Calculated properties

vdW-DF-C09 predicts that tungsten diarsenide [C2/m] (remark: doubtful: it includes the strain energy of another functional's geometry) has an E$_{form}$ of 0.5 eV per atom.

HSE06 gives Sc$_4$Po$_3$Te [Pm$\bar{3}$m] an E$_{form}$ of -0.9 eV per atom.

vdW-DF3-opt2 gives ordered AlAs$_{0.75}$Sb$_{0.25}$ [I2$_1$2$_1$2$_1$] an E$_{form}$ of -0.4 eV per atom.

HSE06 gives tantalum chromium aluminum carbide (Ta$_3$CrAl$_2$C$_2$) [P3m1] an E$_{form}$ of -0.4 eV per atom.

LDA predicts that Ti$_3$S$_2$SeTe$_3$ [R3] (remark: doubtful: it includes the strain energy of another functional's geometry) has an E$_{form}$ of -1.0 eV per atom.

PBEsol gives the Ag-In-Sn compound Ag$_3$In$_2$Sn$_3$ [R$\bar{3}$m] an E$_{form}$ of 0.1 eV per atom.

HSE06 predicts that LaSiO [R-3m] (remark: doubtful: it includes the strain energy of another functional's geometry) has an E$_{form}$ of -2.2 eV per atom.

r2SCAN gives Ba$_2$ScBiZr$_2$O$_9$ [Cmmm] an E$_{form}$ of -3.2 eV per atom.